Relaxed structures from a DFT study of Ta at the coincidence interface of Mo(110) with Si-terminated 3C-SiC(111)

They can include metastable forms and reference structures, such as a clean host or a free molecule. Learned potentials proposed many of the starting structures, and made any amorphous part.

A slab (C40Mo69Si40Ta, net moment 2 μB), relaxed in r2SCAN with the first 32 atoms held:
150
Lattice="-2.7286 7.7175 0 -10.9142 0 0 0 0 34.14" pbc="T T F"
Si -5.492 0.038 13.994
Si -0.035 0.038 13.994
Si -10.912 3.148 14.042
Si -5.455 3.148 14.042
Si -8.202 4.701 14.045
Si -2.745 4.701 14.045
Si -10.917 6.227 13.978
Si -5.46 6.227 13.978
Si -8.182 1.572 14.055
Si -2.725 1.572 14.055
C -7.278 0.025 14.513
C -1.821 0.025 14.513
C -10.006 4.699 14.537
C -4.549 4.699 14.537
C -12.711 6.24 14.628
C -7.254 6.24 14.628
C -7.26 3.145 14.731
C -1.803 3.145 14.731
C -10.028 1.592 14.758
C -4.571 1.592 14.758
Mo -12.339 5.031 16.548
Mo -6.882 5.031 16.548
Mo -11.343 2.441 16.65
Mo -8.581 2.448 16.601
Mo -5.886 2.441 16.65
Mo -3.124 2.448 16.601
Mo -13.046 7.61 16.584
Mo -10.358 7.602 16.65
Mo -7.589 7.61 16.584
Mo -4.901 7.602 16.65
Mo -9.587 5.02 16.657
Mo -4.13 5.02 16.657
Si -5.511 0.049 6.502
Si -0.054 0.049 6.502
Si -8.242 1.587 6.505
Si -2.785 1.587 6.505
Si -10.969 3.136 6.501
Si -5.512 3.136 6.501
Si -8.239 4.677 6.5
Si -2.781 4.677 6.5
Si -10.966 6.224 6.502
Si -5.509 6.224 6.502
C -7.318 0.047 7.099
C -1.861 0.047 7.099
C -10.051 1.594 7.099
C -4.594 1.594 7.099
C -7.324 3.131 7.096
C -1.867 3.131 7.096
C -10.049 4.68 7.095
C -4.592 4.68 7.095
C -12.775 6.221 7.095
C -7.318 6.221 7.094
Si -7.311 0.047 8.999
Si -1.854 0.047 8.999
Si -10.044 1.594 9.001
Si -4.587 1.594 9.001
Si -7.317 3.132 8.998
Si -1.86 3.132 8.998
Si -10.041 4.679 8.997
Si -4.584 4.679 8.997
Si -12.766 6.221 8.996
Si -7.309 6.221 8.996
C -9.122 0.054 9.605
C -3.665 0.054 9.605
C -6.401 1.59 9.62
C -0.944 1.59 9.62
C -9.128 3.138 9.62
C -3.671 3.137 9.62
C -11.852 4.671 9.606
C -6.395 4.671 9.606
C -9.117 6.221 9.612
C -3.66 6.221 9.612
Si -9.112 0.05 11.498
Si -3.654 0.05 11.498
Si -6.394 1.593 11.516
Si -0.937 1.593 11.516
Si -9.121 3.14 11.52
Si -3.664 3.14 11.52
Si -11.844 4.675 11.501
Si -6.387 4.675 11.5
Si -9.115 6.217 11.507
Si -3.658 6.217 11.507
C -10.913 0.053 12.111
C -5.456 0.053 12.111
C -8.213 1.605 12.144
C -2.756 1.604 12.143
C -10.936 3.124 12.139
C -5.48 3.124 12.139
C -8.185 4.675 12.132
C -2.728 4.674 12.132
C -10.934 6.219 12.082
C -5.477 6.219 12.082
Mo -9.496 1.16 18.832
Mo -6.761 1.179 18.796
Mo -4.041 1.16 18.835
Mo -1.302 1.177 18.792
Mo -10.441 3.725 18.786
Mo -7.707 3.746 18.821
Mo -4.987 3.727 18.782
Mo -2.248 3.746 18.823
Mo -11.345 6.3 18.823
Mo -8.593 6.313 18.836
Mo -5.893 6.301 18.827
Mo -3.131 6.312 18.84
Mo -11.331 2.449 21.037
Mo -8.604 2.451 21.037
Mo -5.874 2.453 21.037
Mo -3.147 2.451 21.012
Mo -12.228 5.014 21.048
Mo -6.784 5.024 21.029
Mo -4.055 5.03 21.05
Mo -13.147 7.592 21.025
Mo -7.703 7.603 21.045
Mo -9.512 5.036 21.054
Mo -10.422 7.585 21.061
Mo -4.965 7.591 21.057
Mo -1.322 1.163 23.25
Mo -6.789 1.149 23.278
Mo -4.07 1.147 23.26
Mo -9.51 1.164 23.276
Mo -7.697 3.738 23.275
Mo -4.968 3.737 23.254
Mo -10.416 3.752 23.282
Mo -2.223 3.754 23.258
Mo -11.33 6.321 23.289
Mo -8.605 6.297 23.291
Mo -5.886 6.31 23.254
Mo -3.134 6.308 23.255
Mo -5.909 2.444 25.496
Mo -11.297 2.458 25.496
Mo -8.602 2.45 25.482
Ta -3.145 2.45 25.502
Mo -9.522 5.03 25.529
Mo -6.802 5.027 25.515
Mo -4.069 5.049 25.484
Mo -13.133 7.591 25.514
Mo -10.413 7.588 25.529
Mo -4.952 7.569 25.485
Mo -12.246 5.036 25.553
Mo -7.689 7.582 25.553
Mo -1.303 1.124 27.632
Mo -9.597 1.227 27.624
Mo -4.017 1.155 27.614
Mo -6.816 1.291 27.581
Mo -10.392 3.609 27.578
Mo -7.605 3.673 27.626
Mo -2.274 3.747 27.613
Mo -4.991 3.775 27.632
Mo -5.772 6.289 27.649
Mo -3.248 6.331 27.648

A slab (C40Mo69Si40Ta, net moment 2 μB), relaxed in r2SCAN with the first 32 atoms held:
150
Lattice="-2.7286 7.7175 0 -10.9142 0 0 0 0 34.14" pbc="T T F"
Si -5.492 0.038 13.994
Si -0.035 0.038 13.994
Si -10.912 3.148 14.042
Si -5.455 3.148 14.042
Si -8.202 4.701 14.045
Si -2.745 4.701 14.045
Si -10.917 6.227 13.978
Si -5.46 6.227 13.978
Si -8.182 1.572 14.055
Si -2.725 1.572 14.055
C -7.278 0.025 14.513
C -1.821 0.025 14.513
C -10.006 4.699 14.537
C -4.549 4.699 14.537
C -12.711 6.24 14.628
C -7.254 6.24 14.628
C -7.26 3.145 14.731
C -1.803 3.145 14.731
C -10.028 1.592 14.758
C -4.571 1.592 14.758
Mo -12.339 5.031 16.548
Mo -6.882 5.031 16.548
Mo -11.343 2.441 16.65
Mo -8.581 2.448 16.601
Mo -5.886 2.441 16.65
Mo -3.124 2.448 16.601
Mo -13.046 7.61 16.584
Mo -10.358 7.602 16.65
Mo -7.589 7.61 16.584
Mo -4.901 7.602 16.65
Mo -9.587 5.02 16.657
Mo -4.13 5.02 16.657
Si -5.511 0.048 6.502
Si -0.054 0.048 6.502
Si -8.242 1.587 6.505
Si -2.785 1.587 6.505
Si -10.969 3.136 6.501
Si -5.512 3.136 6.501
Si -8.239 4.677 6.5
Si -2.781 4.677 6.5
Si -10.966 6.224 6.502
Si -5.509 6.224 6.502
C -7.318 0.047 7.099
C -1.861 0.047 7.099
C -10.051 1.594 7.099
C -4.594 1.594 7.099
C -7.324 3.131 7.096
C -1.866 3.131 7.096
C -10.049 4.68 7.095
C -4.592 4.68 7.095
C -12.775 6.221 7.094
C -7.318 6.221 7.094
Si -7.311 0.047 8.998
Si -1.854 0.047 8.998
Si -10.044 1.594 9.001
Si -4.587 1.594 9.001
Si -7.317 3.132 8.998
Si -1.86 3.132 8.998
Si -10.041 4.679 8.997
Si -4.584 4.679 8.997
Si -12.766 6.221 8.996
Si -7.309 6.221 8.996
C -9.122 0.054 9.605
C -3.665 0.054 9.605
C -6.401 1.59 9.619
C -0.944 1.59 9.619
C -9.128 3.137 9.62
C -3.671 3.137 9.62
C -11.852 4.671 9.606
C -6.395 4.671 9.606
C -9.117 6.221 9.611
C -3.66 6.221 9.611
Si -3.654 0.05 11.498
Si -9.112 0.05 11.498
Si -6.394 1.593 11.516
Si -0.937 1.593 11.516
Si -9.121 3.14 11.52
Si -3.664 3.14 11.52
Si -11.844 4.674 11.501
Si -6.387 4.675 11.5
Si -9.115 6.217 11.507
Si -3.657 6.217 11.507
C -10.913 0.052 12.111
C -5.456 0.053 12.111
C -8.213 1.605 12.144
C -2.756 1.604 12.143
C -10.936 3.124 12.139
C -5.48 3.124 12.139
C -8.185 4.675 12.132
C -2.728 4.674 12.132
C -10.934 6.219 12.082
C -5.477 6.219 12.082
Mo -9.495 1.16 18.831
Mo -6.759 1.179 18.796
Mo -4.039 1.159 18.834
Mo -1.3 1.177 18.791
Mo -10.439 3.725 18.786
Mo -7.705 3.745 18.821
Mo -4.984 3.726 18.783
Mo -2.246 3.745 18.822
Mo -11.344 6.299 18.823
Mo -8.59 6.313 18.837
Mo -5.891 6.299 18.827
Mo -3.13 6.311 18.84
Mo -5.866 2.45 21.037
Mo -3.142 2.448 21.015
Mo -11.329 2.45 21.039
Mo -8.599 2.451 21.037
Mo -12.225 5.014 21.045
Mo -6.777 5.021 21.029
Mo -13.145 7.593 21.026
Mo -7.7 7.6 21.042
Mo -9.509 5.036 21.052
Mo -4.048 5.026 21.052
Mo -10.42 7.586 21.06
Mo -4.963 7.591 21.061
Mo -5.874 6.316 23.248
Mo -6.782 1.146 23.273
Mo -9.51 1.163 23.277
Mo -4.055 1.158 23.274
Mo -1.321 1.166 23.253
Mo -10.416 3.749 23.279
Mo -7.693 3.726 23.264
Mo -4.954 3.728 23.256
Mo -2.219 3.744 23.273
Mo -11.328 6.319 23.284
Mo -8.599 6.301 23.289
Mo -3.13 6.305 23.256
Mo -8.593 2.442 25.48
Mo -5.88 2.426 25.501
Mo -11.309 2.454 25.498
Mo -3.131 2.45 25.517
Mo -12.236 5.031 25.544
Mo -9.54 5.024 25.529
Ta -6.786 5.026 25.518
Mo -4.038 5.028 25.486
Mo -13.131 7.589 25.505
Mo -10.413 7.587 25.526
Mo -7.686 7.613 25.544
Mo -4.947 7.591 25.488
Mo -1.285 1.122 27.633
Mo -9.592 1.218 27.612
Mo -3.982 1.191 27.584
Mo -6.813 1.28 27.589
Mo -10.394 3.599 27.576
Mo -2.27 3.712 27.581
Mo -4.99 3.771 27.646
Mo -3.241 6.325 27.642
Mo -7.584 3.622 27.665
Mo -5.725 6.287 27.678

A slab (C40Mo69Si40Ta, net moment 2 μB), relaxed in r2SCAN with the first 32 atoms held:
150
Lattice="-2.7286 7.7175 0 -10.9142 0 0 0 0 34.14" pbc="T T F"
Si -5.492 0.038 13.994
Si -0.035 0.038 13.994
Si -10.912 3.148 14.042
Si -5.455 3.148 14.042
Si -8.202 4.701 14.045
Si -2.745 4.701 14.045
Si -10.917 6.227 13.978
Si -5.46 6.227 13.978
Si -8.182 1.572 14.055
Si -2.725 1.572 14.055
C -7.278 0.025 14.513
C -1.821 0.025 14.513
C -10.006 4.699 14.537
C -4.549 4.699 14.537
C -12.711 6.24 14.628
C -7.254 6.24 14.628
C -7.26 3.145 14.731
C -1.803 3.145 14.731
C -10.028 1.592 14.758
C -4.571 1.592 14.758
Mo -12.339 5.031 16.548
Mo -6.882 5.031 16.548
Mo -11.343 2.441 16.65
Mo -8.581 2.448 16.601
Mo -5.886 2.441 16.65
Mo -3.124 2.448 16.601
Mo -13.046 7.61 16.584
Mo -10.358 7.602 16.65
Mo -7.589 7.61 16.584
Mo -4.901 7.602 16.65
Mo -9.587 5.02 16.657
Mo -4.13 5.02 16.657
Si -5.511 0.049 6.502
Si -0.053 0.049 6.502
Si -8.242 1.587 6.504
Si -2.785 1.587 6.504
Si -10.969 3.136 6.501
Si -5.512 3.136 6.501
Si -8.239 4.677 6.5
Si -2.781 4.677 6.5
Si -10.966 6.224 6.501
Si -5.509 6.224 6.501
C -7.318 0.047 7.098
C -1.861 0.047 7.098
C -10.051 1.594 7.099
C -4.594 1.594 7.099
C -7.324 3.131 7.096
C -1.866 3.131 7.096
C -10.049 4.68 7.095
C -4.592 4.68 7.095
C -12.775 6.221 7.094
C -7.318 6.221 7.094
Si -7.311 0.047 8.998
Si -1.854 0.047 8.998
Si -10.044 1.594 9.001
Si -4.587 1.594 9.001
Si -7.317 3.132 8.998
Si -1.86 3.132 8.998
Si -10.041 4.679 8.997
Si -4.584 4.679 8.997
Si -12.766 6.221 8.996
Si -7.309 6.221 8.996
C -9.122 0.054 9.605
C -3.665 0.054 9.605
C -6.401 1.591 9.619
C -0.944 1.591 9.619
C -9.128 3.138 9.62
C -3.671 3.138 9.62
C -11.852 4.671 9.606
C -6.395 4.671 9.606
C -9.117 6.221 9.611
C -3.66 6.221 9.611
Si -9.112 0.05 11.498
Si -3.654 0.05 11.497
Si -6.395 1.593 11.516
Si -0.937 1.593 11.516
Si -9.121 3.14 11.52
Si -3.664 3.14 11.52
Si -11.844 4.675 11.501
Si -6.387 4.675 11.5
Si -9.115 6.217 11.507
Si -3.658 6.217 11.507
C -10.913 0.053 12.111
C -5.456 0.053 12.111
C -8.213 1.605 12.143
C -2.756 1.604 12.143
C -10.937 3.124 12.139
C -5.479 3.124 12.139
C -8.185 4.675 12.132
C -2.728 4.674 12.132
C -10.934 6.219 12.082
C -5.477 6.219 12.082
Mo -9.496 1.16 18.832
Mo -6.761 1.178 18.796
Mo -4.043 1.159 18.835
Mo -1.303 1.177 18.792
Mo -10.442 3.726 18.786
Mo -7.706 3.744 18.823
Mo -4.986 3.727 18.781
Mo -2.248 3.745 18.821
Mo -11.345 6.299 18.824
Mo -8.592 6.312 18.837
Mo -5.893 6.299 18.825
Mo -3.13 6.314 18.839
Mo -5.873 2.446 21.043
Mo -11.334 2.451 21.038
Mo -8.606 2.451 21.033
Mo -3.149 2.451 21.015
Mo -12.23 5.017 21.046
Mo -6.782 5.021 21.032
Mo -13.15 7.594 21.026
Mo -7.7 7.598 21.04
Mo -9.51 5.035 21.053
Mo -4.054 5.026 21.051
Mo -10.423 7.584 21.059
Mo -4.968 7.593 21.058
Mo -1.332 1.169 23.247
Mo -9.508 1.164 23.28
Mo -6.779 1.158 23.267
Mo -4.062 1.158 23.278
Mo -10.42 3.747 23.272
Mo -7.686 3.736 23.268
Mo -4.961 3.736 23.26
Mo -2.23 3.745 23.274
Mo -11.333 6.316 23.282
Mo -8.604 6.303 23.293
Mo -5.88 6.312 23.254
Mo -3.143 6.308 23.254
Mo -5.894 2.446 25.505
Mo -11.324 2.457 25.497
Mo -8.597 2.455 25.475
Mo -3.145 2.454 25.515
Mo -12.25 5.031 25.539
Mo -9.506 4.981 25.506
Mo -6.787 5.034 25.503
Mo -4.067 5.028 25.482
Mo -13.173 7.595 25.502
Mo -7.678 7.59 25.55
Mo -4.958 7.596 25.483
Ta -10.429 7.57 25.582
Mo -1.299 1.135 27.645
Mo -9.598 1.245 27.626
Mo -3.986 1.2 27.58
Mo -6.822 1.372 27.648
Mo -10.403 3.615 27.571
Mo -7.602 3.7 27.629
Mo -2.288 3.727 27.577
Mo -4.985 3.794 27.632
Mo -5.756 6.297 27.645
Mo -3.253 6.347 27.641

A slab (C40Mo69Si40Ta, net moment 2 μB), relaxed in r2SCAN with the first 32 atoms held:
150
Lattice="-2.7286 7.7175 0 -10.9142 0 0 0 0 34.14" pbc="T T F"
Si -5.492 0.038 13.994
Si -0.035 0.038 13.994
Si -10.912 3.148 14.042
Si -5.455 3.148 14.042
Si -8.202 4.701 14.045
Si -2.745 4.701 14.045
Si -10.917 6.227 13.978
Si -5.46 6.227 13.978
Si -8.182 1.572 14.055
Si -2.725 1.572 14.055
C -7.278 0.025 14.513
C -1.821 0.025 14.513
C -10.006 4.699 14.537
C -4.549 4.699 14.537
C -12.711 6.24 14.628
C -7.254 6.24 14.628
C -7.26 3.145 14.731
C -1.803 3.145 14.731
C -10.028 1.592 14.758
C -4.571 1.592 14.758
Mo -12.339 5.031 16.548
Mo -6.882 5.031 16.548
Mo -11.343 2.441 16.65
Mo -8.581 2.448 16.601
Mo -5.886 2.441 16.65
Mo -3.124 2.448 16.601
Mo -13.046 7.61 16.584
Mo -10.358 7.602 16.65
Mo -7.589 7.61 16.584
Mo -4.901 7.602 16.65
Mo -9.587 5.02 16.657
Mo -4.13 5.02 16.657
Si -5.511 0.048 6.503
Si -0.054 0.048 6.503
Si -8.242 1.587 6.505
Si -2.785 1.587 6.505
Si -10.969 3.136 6.502
Si -5.512 3.136 6.501
Si -8.239 4.677 6.5
Si -2.781 4.677 6.501
Si -10.966 6.224 6.502
Si -5.509 6.224 6.502
C -7.318 0.047 7.099
C -1.861 0.047 7.099
C -10.051 1.594 7.099
C -4.594 1.594 7.099
C -7.324 3.131 7.096
C -1.867 3.131 7.096
C -10.049 4.68 7.096
C -4.592 4.68 7.096
C -12.776 6.221 7.095
C -7.318 6.221 7.095
Si -7.311 0.047 8.999
Si -1.854 0.047 8.999
Si -10.044 1.594 9.001
Si -4.587 1.594 9.001
Si -7.317 3.132 8.998
Si -1.86 3.132 8.998
Si -10.041 4.679 8.997
Si -4.584 4.679 8.997
Si -12.766 6.221 8.997
Si -7.309 6.221 8.997
C -9.122 0.054 9.606
C -3.665 0.054 9.606
C -6.401 1.59 9.62
C -0.944 1.59 9.62
C -9.128 3.137 9.62
C -3.671 3.137 9.62
C -11.852 4.671 9.606
C -6.395 4.671 9.606
C -9.117 6.221 9.612
C -3.66 6.221 9.612
Si -9.112 0.05 11.498
Si -3.654 0.05 11.498
Si -6.395 1.593 11.516
Si -0.937 1.593 11.516
Si -9.121 3.14 11.52
Si -3.664 3.14 11.52
Si -11.844 4.675 11.501
Si -6.387 4.675 11.501
Si -9.115 6.217 11.507
Si -3.658 6.217 11.507
C -10.913 0.052 12.111
C -5.456 0.053 12.111
C -8.213 1.604 12.144
C -2.756 1.604 12.143
C -10.936 3.124 12.139
C -5.479 3.124 12.139
C -8.185 4.675 12.132
C -2.728 4.674 12.132
C -10.934 6.219 12.082
C -5.477 6.219 12.082
Mo -9.497 1.161 18.832
Mo -6.76 1.18 18.795
Mo -4.041 1.161 18.834
Mo -1.303 1.177 18.792
Mo -10.442 3.726 18.786
Mo -7.707 3.746 18.82
Mo -4.986 3.728 18.781
Mo -2.249 3.746 18.821
Mo -11.346 6.3 18.825
Mo -8.592 6.314 18.835
Mo -5.894 6.298 18.825
Mo -3.131 6.313 18.838
Mo -5.875 2.449 21.038
Mo -11.335 2.453 21.038
Mo -8.604 2.451 21.036
Mo -3.149 2.452 21.014
Mo -12.231 5.017 21.048
Mo -6.781 5.024 21.027
Mo -4.054 5.028 21.05
Mo -13.15 7.595 21.028
Mo -7.702 7.599 21.04
Mo -9.512 5.034 21.055
Mo -10.424 7.584 21.059
Mo -4.966 7.596 21.059
Mo -1.332 1.169 23.249
Mo -6.782 1.149 23.27
Mo -9.515 1.166 23.27
Mo -4.063 1.156 23.274
Mo -7.697 3.733 23.279
Mo -4.963 3.736 23.256
Mo -2.227 3.747 23.278
Mo -10.421 3.753 23.278
Mo -11.33 6.318 23.283
Mo -8.604 6.298 23.287
Mo -5.884 6.31 23.254
Mo -3.142 6.311 23.256
Mo -8.6 2.449 25.465
Mo -5.889 2.441 25.492
Mo -11.301 2.455 25.515
Mo -3.145 2.455 25.508
Mo -12.255 5.038 25.538
Mo -9.526 5.026 25.526
Mo -6.799 5.031 25.503
Mo -4.073 5.021 25.475
Mo -13.151 7.579 25.485
Mo -10.419 7.591 25.53
Mo -7.687 7.581 25.53
Mo -4.959 7.593 25.481
Mo -1.301 1.12 27.633
Mo -3.998 1.19 27.561
Mo -6.781 1.27 27.571
Mo -10.418 3.654 27.561
Mo -7.632 3.659 27.601
Mo -2.297 3.73 27.573
Mo -4.997 3.783 27.628
Mo -5.777 6.273 27.638
Ta -9.55 1.155 27.67
Mo -3.281 6.342 27.657

A slab (C40Mo70Si40Ta, net moment 1 μB), relaxed in r2SCAN with the first 32 atoms held:
151
Lattice="-2.7286 7.7175 0 -10.9142 0 0 0 0 34.14" pbc="T T F"
Si -5.492 0.038 13.994
Si -0.035 0.038 13.994
Si -10.912 3.148 14.042
Si -5.455 3.148 14.042
Si -8.202 4.701 14.045
Si -2.745 4.701 14.045
Si -10.917 6.227 13.978
Si -5.46 6.227 13.978
Si -8.182 1.572 14.055
Si -2.725 1.572 14.055
C -7.278 0.025 14.513
C -1.821 0.025 14.513
C -10.006 4.699 14.537
C -4.549 4.699 14.537
C -12.711 6.24 14.628
C -7.254 6.24 14.628
C -7.26 3.145 14.731
C -1.803 3.145 14.731
C -10.028 1.592 14.758
C -4.571 1.592 14.758
Mo -12.339 5.031 16.548
Mo -6.882 5.031 16.548
Mo -11.343 2.441 16.65
Mo -8.581 2.448 16.601
Mo -5.886 2.441 16.65
Mo -3.124 2.448 16.601
Mo -13.046 7.61 16.584
Mo -10.358 7.602 16.65
Mo -7.589 7.61 16.584
Mo -4.901 7.602 16.65
Mo -9.587 5.02 16.657
Mo -4.13 5.02 16.657
Ta -7.088 6.135 5.175
Si -4.767 6.14 6.067
Si -5.577 0.185 6.376
Si -5.554 3.303 6.402
Si -10.899 0.026 6.523
Si -2.804 1.523 6.503
Si -8.225 1.607 6.535
Si -10.972 3.102 6.481
Si -8.316 4.512 6.45
Si -10.935 6.213 6.517
Si -2.772 4.722 6.572
C -1.874 3.106 7.011
C -7.322 0.061 7.094
C -1.775 0.052 7.087
C -10.024 1.594 7.094
C -4.625 1.653 7.052
C -10.073 4.638 7.103
C -7.393 6.214 7.07
C -7.326 3.117 7.172
C -4.506 4.658 7.212
C -12.707 6.221 7.157
Si -1.844 0.032 8.972
Si -7.307 0.055 8.999
Si -10.041 1.592 9.007
Si -4.599 1.616 8.961
Si -7.318 3.128 9.031
Si -1.871 3.127 8.972
Si -10.046 4.663 9.007
Si -4.575 4.686 9.033
Si -12.747 6.222 9.032
Si -7.314 6.22 8.978
C -9.112 0.061 9.62
C -3.67 0.056 9.563
C -6.395 1.589 9.627
C -0.947 1.589 9.6
C -9.132 3.134 9.638
C -3.668 3.131 9.624
C -11.853 4.655 9.609
C -6.401 4.682 9.612
C -9.12 6.217 9.597
C -3.649 6.229 9.634
Si -3.657 0.049 11.477
Si -9.107 0.055 11.506
Si -6.389 1.592 11.518
Si -0.94 1.593 11.507
Si -9.124 3.138 11.53
Si -3.66 3.135 11.518
Si -11.846 4.666 11.504
Si -6.391 4.682 11.503
Si -9.115 6.216 11.502
Si -3.655 6.223 11.515
C -10.911 0.058 12.114
C -5.454 0.05 12.107
C -8.209 1.606 12.149
C -2.756 1.599 12.138
C -10.939 3.12 12.144
C -5.479 3.127 12.137
C -8.188 4.676 12.134
C -2.729 4.673 12.134
C -10.934 6.216 12.079
C -5.478 6.225 12.081
Mo -9.496 1.16 18.832
Mo -6.761 1.179 18.796
Mo -4.041 1.159 18.834
Mo -1.302 1.177 18.792
Mo -10.441 3.725 18.786
Mo -7.706 3.746 18.821
Mo -4.986 3.726 18.782
Mo -2.249 3.745 18.822
Mo -11.346 6.299 18.824
Mo -8.592 6.313 18.837
Mo -5.893 6.299 18.827
Mo -3.131 6.312 18.839
Mo -8.604 2.45 21.036
Mo -11.334 2.451 21.037
Mo -5.872 2.451 21.038
Mo -3.147 2.45 21.014
Mo -12.229 5.015 21.045
Mo -6.782 5.022 21.029
Mo -13.149 7.593 21.026
Mo -7.702 7.6 21.042
Mo -9.512 5.035 21.053
Mo -4.053 5.028 21.052
Mo -10.423 7.585 21.06
Mo -4.968 7.592 21.059
Mo -1.327 1.166 23.25
Mo -6.786 1.148 23.275
Mo -9.514 1.165 23.275
Mo -4.065 1.155 23.276
Mo -7.693 3.736 23.274
Mo -4.963 3.732 23.254
Mo -2.228 3.745 23.274
Mo -10.419 3.751 23.279
Mo -11.332 6.318 23.285
Mo -8.604 6.298 23.287
Mo -5.882 6.312 23.254
Mo -3.139 6.305 23.256
Mo -8.602 2.449 25.471
Mo -5.891 2.444 25.495
Mo -3.145 2.449 25.511
Mo -11.316 2.457 25.494
Mo -12.246 5.034 25.541
Mo -9.523 5.028 25.523
Mo -6.797 5.028 25.504
Mo -4.064 5.026 25.478
Mo -13.139 7.589 25.504
Mo -10.412 7.59 25.523
Mo -7.691 7.583 25.541
Mo -4.957 7.59 25.479
Mo -1.293 1.12 27.63
Mo -9.601 1.226 27.611
Mo -4 1.184 27.568
Mo -6.818 1.295 27.571
Mo -10.392 3.602 27.568
Mo -7.604 3.672 27.613
Mo -2.292 3.716 27.569
Mo -5.002 3.778 27.63
Mo -5.764 6.288 27.634
Mo -3.257 6.33 27.633

A slab (C40Mo69Si40Ta, net moment 0.9 μB), relaxed in r2SCAN with the first 32 atoms held:
150
Lattice="-2.7286 7.7175 0 -10.9142 0 0 0 0 34.14" pbc="T T F"
Si -5.492 0.038 13.994
Si -0.035 0.038 13.994
Si -10.912 3.148 14.042
Si -5.455 3.148 14.042
Si -8.202 4.701 14.045
Si -2.745 4.701 14.045
Si -10.917 6.227 13.978
Si -5.46 6.227 13.978
Si -8.182 1.572 14.055
Si -2.725 1.572 14.055
C -7.278 0.025 14.513
C -1.821 0.025 14.513
C -10.006 4.699 14.537
C -4.549 4.699 14.537
C -12.711 6.24 14.628
C -7.254 6.24 14.628
C -7.26 3.145 14.731
C -1.803 3.145 14.731
C -10.028 1.592 14.758
C -4.571 1.592 14.758
Mo -12.339 5.031 16.548
Mo -6.882 5.031 16.548
Mo -11.343 2.441 16.65
Mo -8.581 2.448 16.601
Mo -5.886 2.441 16.65
Mo -3.124 2.448 16.601
Mo -13.046 7.61 16.584
Mo -10.358 7.602 16.65
Mo -7.589 7.61 16.584
Mo -4.901 7.602 16.65
Mo -9.587 5.02 16.657
Mo -4.13 5.02 16.657
Ta -4.343 1.697 5.183
Si -2.019 1.663 6.058
Si -5.591 3.316 6.447
Si -2.833 4.514 6.383
Si -8.309 7.664 6.388
Si -10.906 0.049 6.535
Si -8.211 1.585 6.516
Si -8.235 4.696 6.505
Si -10.98 6.186 6.467
Si -10.945 3.083 6.58
Si -5.493 6.305 6.56
C -12.791 6.15 6.993
C -7.336 0.01 7.085
C -1.767 0.06 7.112
C -4.674 1.618 7.077
C -7.342 3.159 7.106
C -10.03 4.667 7.06
C -4.619 4.737 7.138
C -7.316 6.232 7.111
C -9.981 1.574 7.159
C -1.775 3.157 7.198
Si -12.778 6.197 8.947
Si -7.317 0.033 8.988
Si -1.839 0.066 8.992
Si -10.025 1.584 9.035
Si -4.595 1.603 8.985
Si -7.321 3.144 9.011
Si -1.85 3.125 9.023
Si -10.045 4.67 8.992
Si -4.59 4.699 9.01
Si -7.311 6.224 9.004
C -9.122 0.027 9.598
C -3.664 0.067 9.585
C -6.407 1.588 9.602
C -0.931 1.588 9.645
C -9.125 3.141 9.632
C -3.679 3.138 9.612
C -11.85 4.675 9.605
C -6.4 4.677 9.62
C -9.119 6.215 9.605
C -3.656 6.228 9.607
Si -9.112 0.037 11.494
Si -3.654 0.057 11.49
Si -6.397 1.592 11.509
Si -0.934 1.59 11.526
Si -9.121 3.142 11.528
Si -3.669 3.138 11.517
Si -11.843 4.679 11.499
Si -6.389 4.677 11.507
Si -9.116 6.214 11.507
Si -3.652 6.22 11.502
C -10.91 0.05 12.116
C -5.457 0.052 12.105
C -8.214 1.6 12.136
C -2.757 1.606 12.143
C -10.937 3.126 12.141
C -5.483 3.123 12.138
C -8.185 4.676 12.137
C -2.729 4.673 12.126
C -10.931 6.217 12.086
C -5.476 6.224 12.076
Mo -9.497 1.161 18.837
Mo -6.759 1.179 18.796
Mo -4.041 1.16 18.834
Mo -1.302 1.179 18.791
Mo -10.439 3.727 18.785
Mo -7.705 3.745 18.818
Mo -4.986 3.729 18.785
Mo -2.249 3.745 18.82
Mo -11.347 6.299 18.824
Mo -8.591 6.314 18.835
Mo -5.892 6.299 18.83
Mo -3.132 6.315 18.836
Mo -3.147 2.449 21.023
Mo -11.34 2.456 21.04
Mo -8.603 2.451 21.03
Mo -5.871 2.451 21.038
Mo -12.229 5.021 21.035
Mo -9.51 5.033 21.048
Mo -6.784 5.027 21.035
Mo -13.152 7.596 21.026
Mo -7.7 7.604 21.049
Mo -4.045 5.023 21.054
Mo -10.416 7.583 21.062
Mo -4.967 7.593 21.058
Mo -9.512 1.167 23.26
Mo -6.791 1.16 23.273
Mo -4.062 1.153 23.288
Mo -1.328 1.161 23.253
Mo -7.69 3.743 23.276
Mo -4.965 3.733 23.251
Mo -2.231 3.732 23.29
Mo -10.416 3.755 23.267
Mo -11.327 6.32 23.273
Mo -8.596 6.315 23.299
Mo -5.871 6.311 23.251
Mo -3.142 6.306 23.256
Mo -5.86 2.425 25.503
Mo -11.314 2.451 25.484
Mo -8.613 2.466 25.456
Mo -3.144 2.459 25.52
Mo -12.234 5.024 25.53
Mo -9.526 5.043 25.526
Mo -6.792 5.022 25.495
Mo -4.054 5.024 25.456
Mo -13.131 7.59 25.482
Mo -10.425 7.603 25.527
Mo -7.684 7.578 25.484
Mo -4.982 7.607 25.502
Mo -6.859 1.311 27.533
Mo -2.257 3.73 27.537
Mo -1.254 1.116 27.596
Mo -9.6 1.255 27.6
Mo -10.39 3.623 27.573
Mo -7.636 3.654 27.578
Mo -4.97 3.829 27.623
Mo -3.233 6.336 27.635
Mo -5.64 6.159 27.671
